{"formula": "amorphous CaMgSi2O6", "case": "reaction Ca-O + H2 → Ca-H + H-O of one molecule with one Ca-O bond, at one 2.24 Å bond picked for a low transition state, with the attacked Ca bonded to 5 O, and the leaving O to 1 Si, 1 Mg and 1 Ca at angles of 99° and 107° to the bond", "xc": "PBE0-D3(BJ) on r2SCAN+rVV10 geometries", "remark": "a learned potential made the glass; the attacked bond doesn't fully break", "calculated zone-center band gap of the transition-state supercell [eV]": 5.85, "calculated Eg (supercell, Γ, product state) [eV]": 5.39}
{"formula": "densified form of amorphous SiO₂", "case": "reaction Si-O + H2 → Si-H + H-O of one molecule with one Si-O bond, for one representative 1.63 Å Si–O bond, attacked Si coordinated by 4 O, leaving O by 2 Si, Si–O–Si angle 131°", "xc": "PBE0-D3(BJ) on r2SCAN+rVV10 geometries", "remark": "the glass is a bond-switching model", "calculated band gap Eg at Γ of the pristine host (no molecule present) [eV]": 8.19, "calculated reactant-state energy gap of the cell at the Gamma point (molecule alongside) [eV]": 8.26, "calculated Eg (supercell, Γ, product state) [eV]": 7.93}
{"formula": "SrTiO₃ (amorphous)", "case": "reaction Sr-O + HCl → Sr-Cl + H-O of one molecule with one Sr-O bond, one reaction site selected for a low transition state, bond length 2.48 Å, 7 O on the attacked Sr, 1 Ti and 3 Sr on the leaving O, angles to that bond at O of 96°, 98° and 156°", "xc": "r2SCAN+rVV10", "remark": "a learned potential made the glass; the molecule falls apart with no barrier; the attacked bond doesn't fully break", "calculated Eg (supercell, Γ, product state) [eV]": 3.39}
{"formula": "hydrogenated amorphous silicon (a-Si:H) containing 10% hydrogen (H₁₂Si₁₀₈ supercell)", "case": "reaction Si-Si + CH3OH → Si-OCH3 + H-Si of one molecule with one Si-Si bond, one site selected for a low TS, d(Si–Si) = 2.47 Å, neighbors: 4 Si (attacked atom), 4 Si (leaving atom), angles to the bond at the leaving atom = 102°, 104°, 135°", "xc": "PBE0-D3(BJ) on r2SCAN+rVV10 geometries", "remark": "a learned potential made the glass", "calculated band gap Eg at Γ of the pristine host (no molecule present) [eV]": 2.23, "calculated reactant-state energy gap of the cell at the Gamma point (molecule alongside) [eV]": 2.12, "calculated Eg (supercell, Γ, product state) [eV]": 2.25}
{"formula": "Ta₃N₅ (amorphous)", "case": "reaction Ta-N + H2S → Ta-SH + H-N of one molecule with one Ta-N bond, at one 2.01 Å bond picked for a low transition state and as typical, with the attacked Ta bonded to 5 N, and the leaving N to 3 Ta at angles of 101° and 141° to the bond", "xc": "PBE0-D3(BJ) on r2SCAN+rVV10 geometries", "remark": "a learned potential made the glass", "calculated band gap Eg at Γ of the pristine host (no molecule present) [eV]": 3.05}
{"formula": "Si₅₂N₅₆H₁₆ model of Si-rich a-SiN:H with 13% hydrogen content", "case": "reaction Si-Si + HCl → Si-Cl + H-Si of one molecule with one Si-Si bond, attack on one representative Si center with 1 H, 2 N and 1 Si neighbors, breaking its 2.41 Å bond to Si with 3 N and 1 Si neighbors at 107°, 110° and 111° to that bond", "xc": "PBE0-D3(BJ) on r2SCAN+rVV10 geometries", "remark": "the glass is a bond-switching model", "calculated band gap Eg at Γ of the pristine host (no molecule present) [eV]": 4.09, "calculated reactant-state energy gap of the cell at the Gamma point (molecule alongside) [eV]": 4.05, "calculated zone-center band gap of the transition-state supercell [eV]": 4.06, "calculated Eg (supercell, Γ, product state) [eV]": 4.03}
{"formula": "amorphous La2Hf2O7", "case": "reaction Hf-O + HF → Hf-F + H-O of one molecule with one Hf-O bond, at one 2.03 Å bond picked for a low transition state, with the attacked Hf bonded to 6 O, and the leaving O to 1 Hf and 3 La at angles of 87°, 95° and 96° to the bond", "xc": "PBE0-D3(BJ) on r2SCAN+rVV10 geometries", "remark": "a learned potential made the glass", "calculated band gap Eg at Γ of the pristine host (no molecule present) [eV]": 6.05}
{"formula": "amorphous LaAlO3", "case": "reaction Al-O + H2O → Al-OH + H-O of one molecule with one Al-O bond, at one 1.71 Å bond picked for a low transition state, with the attacked Al bonded to 4 O, and the leaving O to 1 Al and 2 La at angles of 128° and 130° to the bond", "xc": "PBE0-D3(BJ) on r2SCAN+rVV10 geometries", "remark": "a learned potential made the glass", "calculated band gap Eg at Γ of the pristine host (no molecule present) [eV]": 5.87, "calculated reactant-state energy gap of the cell at the Gamma point (molecule alongside) [eV]": 5.74}
{"formula": "amorphous HfSiO4", "case": "reaction Si-O + H2S → Si-SH + H-O of one molecule with one Si-O bond, at one 1.61 Å bond picked for a low transition state and for a low product, with the attacked Si bonded to 4 O, and the leaving O to 1 Si and 1 Hf at an angle of 137° to the bond", "xc": "PBE0-D3(BJ) on r2SCAN+rVV10 geometries", "remark": "a learned potential made the glass", "calculated band gap Eg at Γ of the pristine host (no molecule present) [eV]": 6.72, "calculated reactant-state energy gap of the cell at the Gamma point (molecule alongside) [eV]": 6.37}
{"formula": "Al₂SiO₅ (amorphous)", "case": "reaction Si-O + H2 → Si-H + H-O of one molecule with one Si-O bond, for cleavage of one typical Si–O bond of length 1.62 Å, Si center bound to 5 O, departing O bound to 1 Si and 2 Al, angles at O of 93° and 132° to the bond", "xc": "PBE0-D3(BJ) on r2SCAN+rVV10 geometries", "remark": "a learned potential made the glass; the attacked bond doesn't fully break", "calculated zone-center band gap of the transition-state supercell [eV]": 6.19, "calculated Eg (supercell, Γ, product state) [eV]": 5.96}
{"formula": "Zn₂SiO₄ (amorphous)", "case": "reaction Si-O + NH3 → Si-NH2 + H-O of one molecule with one Si-O bond, at one 1.6 Å bond of the attacked SiO4 unit, selected for low transition-state energy, the leaving O bridging 1 Si and 1 Zn at an angle of 109°", "xc": "r2SCAN+rVV10", "remark": "a learned potential made the glass", "calculated band gap Eg at Γ of the pristine host (no molecule present) [eV]": 2.72, "calculated reactant-state energy gap of the cell at the Gamma point (molecule alongside) [eV]": 2.76, "calculated Eg (supercell, Γ, product state) [eV]": 2.83}
{"formula": "amorphous SiBCN with 8% H (modelled as Si28B24N54C8H10)", "case": "reaction B-N + HBr → B-Br + H-N of one molecule with one B-N bond, at one 1.43 Å bond picked as typical, with the attacked B bonded to 2 N and 1 C, and the leaving N to 2 B and 1 Si at angles of 107° and 120° to the bond", "xc": "PBE0-D3(BJ) on r2SCAN+rVV10 geometries", "remark": "the glass is a bond-switching model; this glass's gap and easiest reactions may be those of defects; the highest of 2 saddles; the attacked bond doesn't fully break", "calculated zone-center band gap of the transition-state supercell [eV]": 3.87}
{"formula": "GeSe (amorphous)", "case": "reaction Ge-Se + HCl → Ge-Cl + H-Se of one molecule with one Ge-Se bond, at one Ge–Se bond taken as typical, 2.4 Å long and at 96° to the leaving atom's other bond, attacked Ge coordinated to 2 Se and 2 Ge, leaving Se to 2 Ge", "xc": "PBE0-D3(BJ) on r2SCAN+rVV10 geometries", "remark": "a learned potential made the glass; the attacked bond doesn't fully break", "calculated Eg (supercell, Γ, product state) [eV]": 1.81}
{"formula": "Hf₂Si₂O₅N₂ (amorphous)", "case": "reaction Hf-O + HBr → Hf-Br + H-O of one molecule with one Hf-O bond, for one representative 1.97 Å Hf–O bond, attacked Hf coordinated by 4 O and 2 N, leaving O by 2 Hf, Hf–O–Hf angle 132°", "xc": "PBE0-D3(BJ) on r2SCAN+rVV10 geometries", "remark": "a learned potential made the glass; the molecule falls apart with no barrier; the attacked bond doesn't fully break", "calculated Eg (supercell, Γ, product state) [eV]": 4.98}
{"formula": "amorphous MgSiO3", "case": "reaction Mg-O + HCl → Mg-Cl + H-O of one molecule with one Mg-O bond, at one 1.92 Å bond picked as typical, with the attacked Mg bonded to 6 O, and the leaving O to 1 Si and 2 Mg at angles of 127° and 128° to the bond", "xc": "r2SCAN+rVV10", "remark": "a learned potential made the glass; the molecule falls apart with no barrier", "calculated Eg (supercell, Γ, product state) [eV]": 4.50}
{"formula": "As₂Se₃ (amorphous)", "case": "reaction Se-Se + HCl → Se-Cl + H-Se of one molecule with one Se-Se bond, at one 2.35 Å bond picked for a low transition state and for a low product, with the attacked Se bonded to 1 Se and 1 As, and the leaving Se to 1 Se and 1 As at an angle of 92° to the bond", "xc": "PBE0-D3(BJ) on r2SCAN+rVV10 geometries", "remark": "a learned potential made the glass", "calculated band gap Eg at Γ of the pristine host (no molecule present) [eV]": 2.58, "calculated reactant-state energy gap of the cell at the Gamma point (molecule alongside) [eV]": 2.55, "calculated Eg (supercell, Γ, product state) [eV]": 2.55}
{"formula": "InGaZnO₄ (amorphous)", "case": "reaction Zn-O + HBr → Zn-Br + H-O of one molecule with one Zn-O bond, at one 1.97 Å bond picked for a low product, with the attacked Zn bonded to 4 O, and the leaving O to 2 Zn and 2 In at angles of 84°, 113° and 166° to the bond", "xc": "PBE0-D3(BJ) on r2SCAN+rVV10 geometries", "remark": "a learned potential made the glass; the molecule falls apart with no barrier; the attacked bond doesn't fully break", "calculated Eg (supercell, Γ, product state) [eV]": 3.12}
{"formula": "In₂O₃ (amorphous)", "case": "reaction In-O + HCl → In-Cl + H-O of one molecule with one In-O bond, at one 2.02 Å bond selected for low product energy, attacked In coordinated by 5 O, leaving O by 3 In, In–O–In angles of 91° and 119° to the breaking bond", "xc": "PBE0-D3(BJ) on r2SCAN+rVV10 geometries", "remark": "a learned potential made the glass; the molecule falls apart with no barrier; the attacked bond doesn't fully break", "calculated Eg (supercell, Γ, product state) [eV]": 2.97}
{"formula": "amorphous GeS2", "case": "reaction S-S + H2O → S-OH + H-S of one molecule with one S-S bond, at one 2.05 Å bond picked as typical, with the attacked S bonded to 1 S and 1 Ge, and the leaving S to 1 S and 1 Ge at an angle of 101° to the bond", "xc": "PBE0-D3(BJ) on r2SCAN+rVV10 geometries", "remark": "a learned potential made the glass", "calculated band gap Eg at Γ of the pristine host (no molecule present) [eV]": 3.00, "calculated reactant-state energy gap of the cell at the Gamma point (molecule alongside) [eV]": 3.01, "calculated Eg (supercell, Γ, product state) [eV]": 3.07}
{"formula": "hydrogenated amorphous silicon carbide (SiC:H) with 42% H (modelled as Si40C44H60)", "case": "reaction Si-CH3 + HBr → Si-Br + CH4 of one molecule with one Si-CH3 bond, at one 1.89 Å bond picked as typical, with the attacked Si bonded to 3 C and 1 Si, and the leaving C to 3 H and 1 Si at angles of 107°, 107° and 119° to the bond", "xc": "PBE0-D3(BJ) on r2SCAN+rVV10 geometries", "remark": "the glass is a bond-switching model", "calculated band gap Eg at Γ of the pristine host (no molecule present) [eV]": 4.67, "calculated reactant-state energy gap of the cell at the Gamma point (molecule alongside) [eV]": 4.67, "calculated Eg (supercell, Γ, product state) [eV]": 4.46}
{"formula": "B/P co-doped amorphous silica (3 B and 2 P per 14 Si, Si₂₈B₆P₄O₇₅ supercell)", "case": "reaction P-O + H2S → P-SH + H-O of one molecule with one P-O bond, at one 1.58 Å bond of the attacked PO4 unit, selected for low transition-state energy, the leaving O bridging 1 P and 1 Si at an angle of 131°", "xc": "PBE0-D3(BJ) on r2SCAN+rVV10 geometries", "remark": "the glass is a bond-switching model; the highest of 2 saddles; a higher saddle may lie on the way", "calculated zone-center band gap of the transition-state supercell [eV]": 6.86}
{"formula": "amorphous TeO2", "case": "reaction Te-O + H2O → Te-OH + H-O of one molecule with one Te-O bond, at one 2.02 Å bond picked as typical, with the attacked Te bonded to 4 O, and the leaving O to 2 Te at an angle of 119° to the bond", "xc": "PBE0-D3(BJ) on r2SCAN+rVV10 geometries", "remark": "a learned potential made the glass", "calculated band gap Eg at Γ of the pristine host (no molecule present) [eV]": 4.68, "calculated reactant-state energy gap of the cell at the Gamma point (molecule alongside) [eV]": 4.78}
{"formula": "GeSe₂ (amorphous)", "case": "reaction Se-Se + H2S → Se-SH + H-Se of one molecule with one Se-Se bond, at one 2.36 Å bond picked as typical, with the attacked Se bonded to 1 Ge and 1 Se, and the leaving Se to 1 Se and 1 Ge at an angle of 101° to the bond", "xc": "PBE0-D3(BJ) on r2SCAN+rVV10 geometries", "remark": "a learned potential made the glass", "calculated band gap Eg at Γ of the pristine host (no molecule present) [eV]": 2.36, "calculated reactant-state energy gap of the cell at the Gamma point (molecule alongside) [eV]": 2.37, "calculated Eg (supercell, Γ, product state) [eV]": 2.35}
{"formula": "a-SiOC (9 at.% C, H-free, Si₄₂C₁₀O₆₄ supercell)", "case": "reaction Si-O + HBr → Si-Br + H-O of one molecule with one Si-O bond, for one representative 1.67 Å Si–O bond, attacked Si coordinated by 3 O and 1 C, leaving O by 2 Si, Si–O–Si angle 131°", "xc": "PBE0-D3(BJ) on r2SCAN+rVV10 geometries", "remark": "the glass is a bond-switching model", "calculated band gap Eg at Γ of the pristine host (no molecule present) [eV]": 6.71, "calculated reactant-state energy gap of the cell at the Gamma point (molecule alongside) [eV]": 6.36, "calculated zone-center band gap of the transition-state supercell [eV]": 5.48, "calculated Eg (supercell, Γ, product state) [eV]": 6.67}